Simulation summary

Within AM05, a (010) slab of titanium vanadium silicide (TiVSi4) (Amm2) (5.2 Å film) (remark: doubtful: it includes the strain energy of another functional's geometry) is found to have a γ_surf of 2.24 J/m^2.